Computed values

* ZnO (space group F-43m), under +3.38% shear between [001] and [110]: r2SCAN average lattice thermal conductivity at room temperature 51.45 W m⁻¹ K⁻¹, mean phonon thermal conductivity κ_ph at room temperature, excluding phonon-isotope scattering 57.61 W m⁻¹ K⁻¹ [experiment: unstrained ZnO (P63mc): thermal conductivity 0.6 W/(cm K)]
* m-ZrO2, -1.2% axial strain in the [010] direction: PET-OMat-S (machine-learned potential) average lattice thermal conductivity at room temperature 8.717 W m⁻¹ K⁻¹, mean phonon thermal conductivity κ_ph at room temperature, excluding phonon-isotope scattering 8.795 W m⁻¹ K⁻¹ [experiment: ZrO2 (monoclinic, P21/c): thermal conductivity 7.1 W/(m K) (ceramic, 298 K, undoped)]
* K2PdSe2 (space group Immm): PET-OMAD-S (machine-learned potential) average lattice thermal conductivity at room temperature 1.952 W m⁻¹ K⁻¹, mean phonon thermal conductivity κ_ph at room temperature, excluding phonon-isotope scattering 1.971 W m⁻¹ K⁻¹
* BaPbTi2O6 (space group Pmm2): PET-OMat-S (machine-learned potential) (remark: doubtful: it relaxed to a cell whose proportions differ from the given one's by over 8%) average lattice thermal conductivity at room temperature 3.744 W m⁻¹ K⁻¹, mean phonon thermal conductivity κ_ph at room temperature, excluding phonon-isotope scattering 3.753 W m⁻¹ K⁻¹
* InGaZnO4 (space group R3m): PET-OMAD-S (machine-learned potential) average lattice thermal conductivity at room temperature 17.32 W m⁻¹ K⁻¹, lattice contribution to the thermal conductivity normal to the c axis at room temperature 20.77 W m⁻¹ K⁻¹, κ_L,c(300 K) 10.43 W m⁻¹ K⁻¹, mean phonon thermal conductivity κ_ph at room temperature, excluding phonon-isotope scattering 17.76 W m⁻¹ K⁻¹
* InBi (space group F-43m): PBEsol (remark: doubtful: two programs disagree under PBEsol) average lattice thermal conductivity at room temperature 6.395 W m⁻¹ K⁻¹, mean phonon thermal conductivity κ_ph at room temperature, excluding phonon-isotope scattering 6.398 W m⁻¹ K⁻¹ [experiment: InBi (P4/nmm): thermal conductivity 0.011 W/(cm K), or 1.1 W/(m K)]
* Mg5ZnO6 (space group R32): r2SCAN average lattice thermal conductivity at room temperature 27.46 W m⁻¹ K⁻¹, lattice contribution to the thermal conductivity normal to the c axis at room temperature 20.91 W m⁻¹ K⁻¹, κ_L,c(300 K) 40.57 W m⁻¹ K⁻¹, mean phonon thermal conductivity κ_ph at room temperature, excluding phonon-isotope scattering 28.38 W m⁻¹ K⁻¹
* CaMg7Se8 (space group F-43m): PET-OMAD-S (machine-learned potential) average lattice thermal conductivity at room temperature 3.603 W m⁻¹ K⁻¹, mean phonon thermal conductivity κ_ph at room temperature, excluding phonon-isotope scattering 3.688 W m⁻¹ K⁻¹